Simulation summary

| Crystal | Symmetry | System | Functional | Remark | Energy to exchange two nearby atoms [eV] |
|---|---|---|---|---|---|
| Sr3Cu2O5 | Immm | Cu and Sr on each other's sites, charge: 0 | r²SCAN | - | 3.70 |
| WO(P2O7) | #12 | pair of O_P and P_O antisite defects, charge: 0 | r²SCAN+rVV10 | ends as another defect, in which an exchanged atom lies far from the site that it was given | 9.04 |
| Nb2AlC MAX phase | - | pair of Al_Nb and Nb_Al antisite defects, charge: 0 | r²SCAN | - | 2.55 |
| BaMgGe | P4/nmm | Ba and Mg on each other's sites, charge: 0 | r²SCAN | - | 2.97 |
| C14H28Co3N6O20P4 | #2 | pair of N_O and O_N antisite defects, charge: 0 | r²SCAN+rVV10 | - | 0.80 |
| SrPt2ZnAl | #119 | pair of Al_Zn and Zn_Al antisite defects, charge: 0 | r²SCAN | - | -0.15 |
| Fe8Al2Si | #12 | pair of Al_Fe and Fe_Al antisite defects, charge: 0 | r²SCAN | - | -0.12 |
| CsCl-type MnZn | - | pair of Mn_Zn and Zn_Mn antisite defects, charge: 0 | r²SCAN | - | 0.72 |
| Bi2AsS2 | #12 | pair of As_Bi and Bi_As antisite defects, charge: 0 | r²SCAN+rVV10 | - | 0.54 |